First-principles data

* La6CO5 [C2/m], neutral missing La atom (V_La) (site 1 of 2), 36-atom host supercell: r2SCAN average outward breathing displacement of the defect's nearest neighbours 0.213 Å, maximum change in position of a host atom 0.279 Å